Computed values

r²SCAN+rVV10 with HSE06 band edges gives a film of P6_3/m Nb3Te4 (10-10) on P4/nmm WO3 (001) (remark: this method failed a lab check: a barrier's change between two metals on one substrate) an n-type barrier height of -0.570 eV and a p-type barrier height of 2.23 eV. r²SCAN+rVV10 with HSE06 band edges predicts that a film of Fd-3m LiZn (111) on R-3c Ga2O3 (0001) (remark: this method failed a lab check: a barrier's change between two metals on one substrate) has an n-type barrier height of 1.22 eV and a p-type barrier height of 3.41 eV.